{"formula": "melt-quenched amorphous InGaZnO4 (quench rate 3 K/ps)", "case": "Ga atom (neighbours O at 1.78, 1.80 and 1.81 Å; nearest metal Ga at 2.58 Å; 1.83 Å from the defect) at an O vacancy (charge +1; the missing O was bonded to 3 Ga; nearest metals Ga at 1.8 Å, Ga at 2.0 Å, Ga at 2.4 Å, Ga at 2.8 Å and Zn at 3.4 Å)", "xc": "r²SCAN", "remark": "not checked against measurements; a learned potential made the glass; this method's Ga and In couplings were 30 to 70% too small in two measured radicals; the isotropic part lacks core polarization; this form is never the stable one in HSE06", "Ga-69 isotropic HFCC [MHz]": 148, "principal value of A(⁶⁹Ga) with the smallest magnitude [MHz]": 98.0, "principal value of A(⁶⁹Ga) with the second-largest magnitude [MHz]": 108, "principal value of A(⁶⁹Ga) with the largest magnitude [MHz]": 239}
{"formula": "amorphous Ga-Zn-O with Ga:Zn = 5:1", "case": "Ga atom (neighbours O at 1.86, 1.86, 1.88 and 1.89 Å; nearest metal Ga at 3.09 Å; 4.24 Å from the defect) at an O vacancy (charge +1; the missing O was bonded to 2 Ga and 2 Zn; nearest metals Ga at 1.8 Å, Zn at 2.0 Å, Zn at 2.2 Å, Ga at 2.3 Å and Ga at 3.2 Å)", "xc": "HSE06 on r²SCAN geometries", "remark": "not checked against measurements; a learned potential made the glass; this method's Ga and In couplings were 30 to 70% too small in two measured radicals; the isotropic part lacks core polarization; this form is never the stable one in HSE06", "Ga-69 isotropic HFCC [MHz]": 72.9, "principal value of A(⁶⁹Ga) with the smallest magnitude [MHz]": 70.7, "principal value of A(⁶⁹Ga) with the second-largest magnitude [MHz]": 71.0, "principal value of A(⁶⁹Ga) with the largest magnitude [MHz]": 76.8}
{"formula": "amorphous-phase Ga2O3", "case": "Ga atom (neighbours O at 1.82, 1.91 and 1.92 Å; nearest metal Ga at 2.84 Å; 2.06 Å from the defect) with the most spin in its sphere at interstitial H (charge 0; as a hydroxyl; nearest metals Ga at 2.1 Å, Ga at 2.4 Å, Ga at 2.6 Å, Ga at 2.9 Å and Ga at 3.4 Å)", "xc": "r²SCAN", "remark": "not checked against measurements; a learned potential made the glass; this method's Ga and In couplings were 30 to 70% too small in two measured radicals; the isotropic part lacks core polarization; this form is never the stable one in HSE06", "Ga-69 isotropic HFCC [MHz]": 2812, "principal value of A(⁶⁹Ga) with the smallest magnitude [MHz]": 2726, "principal value of A(⁶⁹Ga) with the second-largest magnitude [MHz]": 2734, "principal value of A(⁶⁹Ga) with the largest magnitude [MHz]": 2975}
{"formula": "amorphous Ga-Zn-O with Ga:Zn = 1:1", "case": "Ga atom (neighbours O at 1.79, 1.84 and 1.89 Å; H at 1.70 Å; nearest metal Zn at 2.90 Å; 1.7 Å from the defect) at an O vacancy holding one H (charge 0; as H on metal; the missing O was bonded to 2 Ga and 2 Zn; nearest metals Zn at 1.9 Å, Ga at 2.1 Å, Ga at 2.1 Å, Zn at 2.3 Å and Zn at 3.2 Å)", "xc": "HSE06 on r²SCAN geometries", "remark": "not checked against measurements; a learned potential made the glass; this method's Ga and In couplings were 30 to 70% too small in two measured radicals; the isotropic part lacks core polarization; this form is never the stable one in HSE06", "Ga-69 isotropic HFCC [MHz]": 28.0, "principal value of A(⁶⁹Ga) with the smallest magnitude [MHz]": 25.2, "principal value of A(⁶⁹Ga) with the second-largest magnitude [MHz]": 25.7, "principal value of A(⁶⁹Ga) with the largest magnitude [MHz]": 33.2}